H–Si(110) (one Si–H bond per surface Si), cell's unreacted Si-H bonds (9, held in place) around the step Si-H* + SiMe3(NMe2) → Si-SiMe3* + HNMe2, cell covering 1.3 square nanometres by PBEsol Born charges (remark: not checked against measurements; the product may have lower forms; rough, from few k-points) → total IR int. of their str. modes (after step, out-of-plane E-field) 57 km/mol